First-principles data

Calculations on GaSb (F-43m) with Y on 3.12% of the Ga sites (5.5×10²⁰ cm⁻³) (periodic array of neutral dopants, at the undoped r2SCAN+rVV10 lattice, a competing form, site symmetry -43m) with DFT (r2SCAN) (remark: not checked against measurements) yield an energy relative to the preferred configuration with 3m site symmetry of 0.09 eV, an average bond length around Y of 2.909 Å and an Y offset from the regular lattice position of 0.00 Å.